r²SCAN gives VKBrCl5 (space group Imm2, No. 44) (remark: doubtful: the cell and its end members may not have kept one structure) a mixing energy relative to KVCl6 and KVBr6 in the F-43m structure of 0.469 meV/atom.